[r²SCAN+rVV10] intermetallic BaSrPt in R3m: net magnetic moment = 0.00 μB per atom
[r²SCAN] terbium holmium indium oxide TbHoIn₂O₆ in Pmc2₁ (remark: 4f levels left out): computed band gap = 3.39 eV
[r²SCAN+rVV10] AgGaTeSe in I2₁2₁2₁: binding energy of a hydrogen-like donor = 9.6 meV, orbital radius of a hydrogen-like donor = 65.4 Å, static permittivity that screens a point charge = 11.4
[r²SCAN] thulium beryllium oxide Tm₂BeO₄ in Pnma: density = 7.90 g/cm³, energy above competing phases = 35 meV/atom
[DD-RSH-CAM with spin-orbit coupling] BeGeAs₂ in Pna2₁: computed excess of the least direct gap over the band gap by DD-RSH-CAM = 0.34 eV
[r²SCAN] molybdenum osmium gallium silicide Mo₅OsGaSi in P4mm, (001)-oriented surface (remark: on the Si side of (001), next to Si): energy of H2O's fragments side by side in r2SCAN = -2.79 eV
[r²SCAN] tungsten boride W₂B₃ in P3̄m1: shear modulus = 229 GPa, Young's modulus = 552 GPa
[r²SCAN] intermetallic Sr₅Y₂Pd₁₇ in Cmm2: density = 8.64 g/cm³, energy above competing phases = 58 meV/atom, cohesive energy = 4.28 eV/atom, states at Fermi level = 0.50 per eV per atom
[r²SCAN] potassium manganese telluride KMnTe₂ in I4̄m2, (114)-oriented surface: work function = 4.44 eV
[band alignment in G0W0 (on r²SCAN's bands)] Mo2SeS3 in P3m1, (0001) surface (remark: from the mean of two unlike faces; about 0.4 eV less on a face of like energy): ionisation energy by G0W0 at the most stable face = 5.97 eV, electron affinity by G0W0 = 4.81 eV
[r²SCAN] magnesium ferrite (MgFe₂O₄) in C222₁: largest atomic moment = 3.80 μB, magnetisation = 0.00 T, lead of parallel spins over the best other order = -324 meV per magnetic atom [expt.: MgFe2O4 (magnesioferrite, Fd-3m): saturation magnetisation = 0.138 T; MgFe2O4 (spinel, Fd-3m): ordered moment = 2.48 μB (for Fe, Fe3+ on octahedral B site, 14 mol% Mg on A sites, neutron diffraction)]
[r²SCAN] Ca9Mg4Sb9 in Pbam: shear modulus = 22 GPa, Young's modulus = 56 GPa
[r²SCAN+rVV10] Th₄Ge₃Bi in Pm3̄m (remark: with spin-orbit coupling): energy above competing phases = 71 meV/atom
[r²SCAN+rVV10] thulium telluride Tm₁₃Te₂₀ in P2/m (remark: 4f moments left out): net magnetic moment = 0.00 μB per atom
[r²SCAN+rVV10] Ag₇Hg₄AlSn₃MoTe₈Se₈ in P1, (001)-oriented surface: surface energy = 0.46 J/m²
[r²SCAN+rVV10] sodium indium gallium oxide Na₅In₂Ga₃O₁₀ in I4̄, (121)-oriented surface (remark: may be polar): surface energy = 1.27 J/m²